Computed values

When the reactant-side complex (gas-phase protolysis, NiCl2 + HCOOH → Ni(HCOO)Cl + HCl) (triplet) is calculated with ωB97X-D3(BJ), the r(Ni–Cl) of the scissile bond is 2.18 Å, the Mayer bond order of the Ni–Cl bond broken in the reaction is 0.83, the r(H–O) of the scissile bond is 1.00 Å, the Mayer bond order of the H–O bond broken in the reaction is 0.85, the Ni-O bond distance (bond that forms during the reaction) is 2.00 Å and the Mayer bond order of the new Ni–O bond made by the reaction is 0.38.
We ran ωB97X-D3(BJ) on the product complex of the gas-phase ligand exchange NiCl2 + Al(CH3)3 → Ni(CH3)Cl + Al(CH3)2Cl (triplet) and found that its r(Ni–Cl) of the scissile bond is 2.28 Å, its Mayer bond order of the Ni–Cl bond broken in the reaction is 0.57, its r(Al–C) of the scissile bond is 4.62 Å, its Mayer bond order of the Al–C bond broken in the reaction is 0.00, its Ni-C bond distance (bond that forms during the reaction) is 1.93 Å and its Mayer bond order of the new Ni–C bond made by the reaction is 1.07.